First-principles data

[r2SCAN ΔSCF on r2SCAN+rVV10 geometries] pristine TiN(100), N atom (bonded to 2 C and Hf, and to Ti of the surface; N-C 1.46 Å, N-Hf 2.10 Å, N-surface Ti 2.39 Å) of intact adsorbed Hf(NMe2)4, coverage 0.86 × 10¹⁴ cm⁻² (remark: its lab check passed, but had no case like this): initial-state component of the N 1s binding energy shift with respect to the substrate line = 1.17 eV
[r2SCAN ΔSCF on r2SCAN+rVV10 geometries] Ru(0001) with 1 ML of H in fcc sites, N atom (in C5H9N2, which has no bond to the surface; bonded to 3 C; one of 2 alike) of reacted 1,3-dimethylimidazol-2-ylidene (turned into C5H9N2 (with H from the slab, with no bond to the surface)), coverage 0.99 × 10¹⁴ cm⁻² (remark: not checked against measurements; other products may be lower): initial-state part of the N 1s shift (relative to N bonded to 3 C in gaseous IMe, after adding the adsorbate-free surface's work function) = 3.84 eV
[r2SCAN ΔSCF on r2SCAN+rVV10 geometries] pristine NiAl(110), N atom (bonded to 2 C and Si) of intact adsorbed SiH(NMe2)3, coverage 1.08 × 10¹⁴ cm⁻² (remark: not checked against measurements; at best metastable, as a reacted form is lower): initial-state part of the N 1s shift (relative to N bonded to 2 C and Si in gaseous SiH(NMe2)3, after adding the adsorbate-free surface's work function) = 2.45 eV